Q: What does r²SCAN+rVV10 give for the cubic IrNiSi (110) surface (space group F4̄3m) (t_film = 3.8 Å)?
A: The density of states N(E) averaged over approximately E_F ± 0.2 eV is 1.152 states/eV per atom.

Task: estimate the r²SCAN result for WPt2Ni (space group I4/mmm).
Answer: density of states N(E) averaged over approximately E_F ± 0.2 eV 0.638 states/eV per atom and Fermi velocity averaged over the Fermi surface 3.697 10⁵ m/s

Task: estimate the r²SCAN result for the (10-10) surface of Ti6SnSb2 (space group P-62m) (6.2 Å film).
Answer: density of states N(E) averaged over approximately E_F ± 0.2 eV 1.613 states/eV per atom

Q: What does PBEsol give for the rhombohedral MgYPd₄Sn₂ (112̄0) surface (space group R3̄m) (t_film = 11.5 Å)?
A: The density of states N(E) averaged over approximately E_F ± 0.2 eV is 0.459 states/eV per atom.

Q: What does HSE06 give for BaCaZn (space group P4/mmm)?
A: The density of states N(E) averaged over approximately E_F ± 0.2 eV is 0.702 states/eV per atom.

Q: What does PBEsol give for the orthorhombic Nb₃As₂P (010) surface (space group Imm2) (t_film = 5.1 Å)?
A: The density of states N(E) averaged over approximately E_F ± 0.2 eV is 0.870 states/eV per atom.

Q: What does r²SCAN give for the orthorhombic AgAl₃ (010) surface (space group Pmmn) (t_film = 6.0 Å) (remark: doubtful)?
A: The density of states N(E) averaged over approximately E_F ± 0.2 eV is 0.453 states/eV per atom.

Q: What does HSE06 give for the orthorhombic V₄NiGa (100) surface (space group Cmmm) (t_film = 5.9 Å)?
A: The density of states N(E) averaged over approximately E_F ± 0.2 eV is 0.574 states/eV per atom.

Task: estimate the r²SCAN result for the D019 MoIr₃ (0001) surface (t_film = 4.4 Å).
Answer: density of states N(E) averaged over approximately E_F ± 0.2 eV 1.055 states/eV per atom

Task: estimate the r²SCAN result for cubic RuFeIrSi (space group F4̄3m).
Answer: density of states N(E) averaged over approximately E_F ± 0.2 eV 0.529 states/eV per atom, Fermi velocity averaged over the Fermi surface 2.754 10⁵ m/s, spin polarization P close to the Fermi level -65.34 % and largest local magnetic moment (spin contribution) 3.328 Bohr magnetons

Q: What does r²SCAN+SOC give for the (010) surface of Mn2Rh3Si (space group Cmmm) (6.3 Å film)?
A: The density of states N(E) averaged over approximately E_F ± 0.2 eV is 0.577 states/eV per atom, the largest local magnetic moment (spin contribution) is 4.153 Bohr magnetons and the maximum on-site orbital magnetic moment (absolute value) is 0.038 Bohr magnetons.

Task: estimate the r²SCAN+D3(BJ) result for an isolated sheet of rhombohedral GeTiTe₃ (space group R3̄) (1 monolayer).
Answer: density of states N(E) averaged over approximately E_F ± 0.2 eV 0.569 states/eV per atom and largest local magnetic moment (spin contribution) 0.862 Bohr magnetons